DFT results

[HSE06 with spin–orbit coupling] Cd0.6875Zn0.3125Se/Cd0.1875Mg0.8125S0.4375Se0.5625 heterostructure on InP(001): conduction-band offset (Cd0.1875Mg0.8125S0.4375Se0.5625 minus Cd0.6875Zn0.3125Se) = 0.826 eV, valence-band offset (Cd0.6875Zn0.3125Se minus Cd0.1875Mg0.8125S0.4375Se0.5625) = 0.869 eV, calculated bandgap of Cd0.6875Zn0.3125Se = 1.56 eV, calculated bandgap of Cd0.1875Mg0.8125S0.4375Se0.5625 = 3.25 eV